First-principles data

Formula & Symmetry & System & Functional & Remark & Formation energy [eV] \\
\hline
CdTe & P3m1 & neutral vacancy on the Cd sublattice (VCd), 36-atom cell, Cd-rich & DFT-PBE & doubtful: it includes the strain energy of another functional's geometry & 1.9 \\